Calculated properties

compound	symmetry	system	method	remark	result
Si(100)(2×1) with 0.5 ML OH and 0.5 ML H paired on each dimer, with OH confined to one side of the row	-	surface Si atom (bonded to H and 2 Si, and to S of the adsorbate; 1.4 Å below the adsorbate-free surface's top heavy atom) beside adsorbed atomic S, surface coverage 0.85 nm⁻²	r²SCAN+rVV10	a bond of the surface opens	Si–H bond length 1.49 Å; Si-Si bond distance 2.35 Å; r(Si_surf–S_ads) 2.16 Å
ionizing collision of an electron with a free CI molecule yielding C + I⁺ + 2e	-	-	PBE0-D3(BJ)//ωB97X-D3(BJ)	not checked against measurements	0 K thermochemical threshold energy 13.23 eV
O in an interstitial site of the (103) symmetric tilt grain boundary about [010] in C11b MoSi2	-	solute coverage of one atom per 0.99 nm²	PBEsol	not checked against measurements	segregation energy at the most stable site, relative to an interstitial site in bulk MoSi2 (negative = favourable) -1.17 eV
interstitial H in a stack with an a-SiO2 dielectric and Pt(111) top and bottom electrodes	-	1.7 Å from the outermost atomic plane of the electrode at interface 1, 9.9×10¹³ cm⁻²	HSE06	one site in one model; run without spin; only its sign was checked against measurements	ΔSBH for electrons (positive = increase in effective work function) -0.02 eV
wurtzite gallium(III) nitride	P63mc	iron at an interstitial site (Fe_{i})	HSE06	a lower state may be missing; less sure for a partly filled d or f shell; a charge may not be stable; the host's gap may be too narrow; this method missed its lab check	charge-state transition level (3+/2+) referenced to the VBM 0.15 eV; charge-state transition level (3+/2+) under the CBM 3.06 eV
gas-phase reaction MoO2F2 → MoOF2 + O	-	-	ωB97M(2)//PBE0-D3(BJ)	not checked against measurements	bond dissociation enthalpy at 298 K 633.6 kJ mol⁻¹
O-precovered Ru(0001) (0.25 ML, hcp sites, 2×2)	-	intact adsorbed SiH2Cl2, surface coverage 0.99 nm⁻²	r²SCAN on r²SCAN+rVV10 geometries	at best metastable, as a reacted form is lower	surface work function in the presence of the adsorbate 4.90 eV
a-InGaZnO4 at a low density of 5.24 g/cm³	-	O atom (bonded to 2 In and 2 Zn; to 2 In and 1 Zn without the defect; 2.85 Å from the defect) at an O vacancy holding one H (charge -1; as H on metal; the missing O was bonded to 2 In and 2 Zn; nearest metals In at 1.5 Å, In at 2.1 Å, Zn at 2.5 Å, Zn at 2.6 Å and Ga at 3.9 Å)	r2SCAN	such values missed their lab check; a learned potential made the glass; metals trap two of the electrons, and in HSE06 such forms are almost never as stable as charge +1	¹⁷O quadrupolar coupling constant C_Q 2.39 MHz; EFG asymmetry parameter η 0.39
amorphous In-Ga-Zn oxide (In:Ga:Zn = 4:1:1)	-	Zn atom (neighbours O at 1.90, 1.96, 2.02 and 2.08 Å; nearest metal Ga at 2.93 Å; 3.48 Å from the defect) at interstitial H (charge +1; as a hydroxyl; nearest metals Zn at 2.3 Å, In at 2.6 Å, Ga at 2.7 Å, In at 2.7 Å and In at 2.9 Å)	r2SCAN	not checked against measurements; a learned potential made the glass; includes a lasting rearrangement of the glass; without the cell's charged background, about 0.2 eV higher per unit of positive charge; with the core hole its sign may differ	ΔEB(Zn 1s, initial state) with respect to the pristine-film Zn average 0.52 eV; initial-state contribution to the Zn 1s binding energy shift, referenced to the same atom with no defect present 0.61 eV
pristine Rh(111)	-	surface Rh atom (bonded to H and 9 Rh; level with the adsorbate-free surface's top heavy atom; one of 6 alike) beside reacted AsH3 (split into As (on Rh) and 3 × H (on Rh)), surface coverage 1.01 nm⁻²	r²SCAN on r²SCAN+rVV10 geometries	other products may be lower	ground-state Bader charge of Rh 0.00 e; final-state Bader charge of Rh, including the core-hole charge -0.12 e
bare bixbyite In2O3(111)	-	ligand transfer O* + Hacac → O-H* + acac*, which hands acac to a top In atom (originally bonded to 5 O), 1.78 nm² cell	r²SCAN+rVV10	-	zero-point energy correction to the activation barrier, relative to the adsorbed state -0.11 eV; change in zero-point energy from the separated reactants to the transition state -0.10 eV; ZPE contribution to the adsorption energy of the unreacted adsorbed state 0.01 eV; ΔE_ZPE for the reaction, from isolated reactants to product 0.01 eV
monoclinic gallia	-	copper incorporated on the gallium sublattice (CuGa), Ga site in a shell of 6 O, mean radius 2.00 Å, charge states 0 and -1 with net moments of 2 μB and 1 μB respectively	r2SCAN	-	configuration coordinate displacement ΔQ for the 0/-1 transition 1.69 amu^½ Å; maximum displacement of any atom between the q = 0 and q = -1 geometries 0.15 Å
reaction Me-amd* → CH3CNCH3* + CH3N* on Si-terminated MnP-type RhSi(011) (axes b < a < c)	-	Me-amd: N,N'-dimethylacetamidinate	harmonic transition-state theory on optB88-vdW//rev-vdW-DF2	the same calculation in rev-vdW-DF2 missed its lab check on barriers	log10(k1/s⁻¹), forward step, T = 200 °C 1.6; log10(k1/s⁻¹), forward step, T = 300 °C 3.6; log10(k1/s⁻¹), forward step, T = 400 °C 5.0; log10 of the site-normalized backward rate constant in s⁻¹ at unit coverages, 300 °C 10.7
the gas-phase ion-pair formation e⁻ + Zr(NH2)2(NMe2)2 → Zr(NH2)2(NMe2)⁺ + NMe2⁻ + e⁻	-	-	ωB97M-V//ωB97X-D3(BJ)	not checked against measurements	0 K thermochemical threshold energy 8.76 eV
monoclinic hafnium dioxide	-	magnesium incorporated on the hafnium sublattice (MgHf), q = 0	r2SCAN	such values missed their lab check, which had only other elements; the frozen core may make Hf's shifts 10 to 20% too large	initial-state shift in Hf 4f core-electron binding energy (ΔCEBE) from its perfect-crystal value, for a single atom 3.2 Å from the defect center -0.15 eV; initial-state Hf 4f BE shift vs. pristine bulk (one atom at 3.4 Å from the defect center, lower-valued of 2 distinct environments there) -0.10 eV; initial-state Hf 4f core-level shift (CLS, binding-energy scale) from pristine bulk for one atom in the shell 3.4 Å from the defect center, higher in value of the shell's 2 site classes 0.08 eV; initial-state Hf 4f BE shift vs. pristine bulk (one atom at 3.5 Å from the defect center, lower-valued of 2 distinct environments there) -0.03 eV; initial-state Hf 4f core-level shift (CLS, binding-energy scale) from pristine bulk for one atom in the shell 3.5 Å from the defect center, higher in value of the shell's 2 site classes 0.05 eV; initial-state shift in Hf 4f core-electron binding energy (ΔCEBE) from its perfect-crystal value, for a single atom 3.6 Å from the defect center 0.17 eV
heavily doped InGaZnO4 (R3m) in which 1.4×10²¹ silicon atoms per cm³ replace 11.1% of the indium atoms	-	crystal with separate Ga and Zn layers, neutral dopants in a periodic supercell, undoped r2SCAN lattice parameters, without SOC	TASK on r²SCAN geometries	the same calculation in HSE06 missed its lab check	ΔEBM (pristine host, rigid-band model, equal electron density) 1.265 eV; optical effective mass of the undoped host in the rigid-band approximation at the same electron concentration 0.476 mₑ; rigid-band unscreened plasma energy of the pristine host at equal electron density 1.99 eV
H2* + Cl* → HCl* + H* on Al3Ta (110), Al-terminated surface	-	-	rev-vdW-DF2	not checked against measurements	energy of reaction with all species adsorbed separately 1.46 eV
gas-phase dissociative ionization e⁻ + Cu(NEtMe) → Cu + NEtMe⁺ (rearranged) + 2 e⁻	-	-	CCSD(T)//ωB97X-D3(BJ)	not checked against measurements	0 K thermochemical threshold energy 7.38 eV
bare TiN(100)	-	N atom (in C6H18HfN3; bonded to 2 C and Hf, and to Ti of the surface; one of 2 alike) of the adsorbed product of the step Hf(NMe2)4 → Hf(NMe2)3* + NMe2*, coverage 0.86 per nm²	RPBE ΔSCF on r²SCAN+rVV10 geometries	its lab check passed, but had no case like this; the program warned about the relaxation's electronic state; the product may have lower forms; the hole is probably overscreened in this small cell	N 1s binding energy (referenced to the Fermi level, calibrated to one measured line) 399.28 eV; N 1s core-level shift with respect to the substrate line 2.06 eV
adsorbed C2H4 on Co/Si-terminated CoSi(100)	-	-	detailed balance with unit sticking on rev-vdW-DF2	this method missed its lab check on binding energies	log10 k_des (s⁻¹) at 200 °C 2.9; log10 k_des (s⁻¹) at 300 °C 5.2; log10 k_des (s⁻¹) at 400 °C 6.8
amorphous SiO2 surface at a coverage of 4.1 OH per nm²	-	S atom (in a molecule with no bond to the surface; bonded to H and C; accepting an H bond from O) of intact adsorbed EtSH, surface coverage 0.69 nm⁻²	r²SCAN ΔSCF on r²SCAN+rVV10 geometries	not checked against measurements; one small patch, and a learned potential made the glass; the surface is metastable, as it has a lower form	S 2p3/2 binding energy shift vs. S bound to H and C in gaseous EtSH -0.08 eV; initial-state part of the S 2p3/2 shift (relative to S bonded to H and C in gaseous EtSH) 0.82 eV; final-state (screening) part of the S 2p3/2 shift (relative to S bonded to H and C in gaseous EtSH) -0.90 eV
amorphous Si3N4 with 4.3×10¹⁴ cm⁻² NH2 and 4.3×10¹⁴ cm⁻² NH	-	reaction N-H* + Mo(NtBu)2(NMe2)2 → N-Mo(NtBu)2(NMe2)* + HNMe2 (Mo(NtBu)2(NMe2)2 = bis(tert-butylimido)bis(dimethylamido)molybdenum) at a full inhibitor layer of acetic acid (bound by AcOH + NH2* → C2H3O2* + NH3; 4.3 per nm²), 1.16 nm² supercell, gas pressure 10 Pa	transition-state theory on rev-vdW-DF2//r²SCAN+rVV10	not checked against measurements; an unconfirmed saddle; crowded by its periodic images; its edge-sharing tetrahedra may be unusually reactive; one patch of a glass that a learned potential made; the slab has a lower form; with estimated vibrations	Arrhenius Ea of the reaction from the adsorbed state at 250 °C 2.28 eV; log10 k_fwd (k_fwd in s⁻¹, adsorbed reactant) at 250 °C -11.3
ZrB2	P6/mmm	AlB2-type structure, in shear on (11-20) along [0001], other stresses relaxed	RPBE	past the first instability in r2SCAN	τ_true(γ = 24.5%) 44.1 GPa; τ_true(γ = 28%) 45.6 GPa; τ_true(γ = 31.5%) 45.4 GPa; τ_true(γ = 35%) 43.6 GPa
amorphous mixed oxide of indium, gallium and zinc in the atomic proportions 3:2:1	-	O atom (bonded to 2 In and 1 Ga at 1.82 to 2.12 Å) (the lower in coupling of 2 such), pristine structure from quench run 1	r²SCAN with semicore states	such values missed their lab check; a learned potential made the glass	¹⁷O quadrupolar coupling constant C_Q 5.42 MHz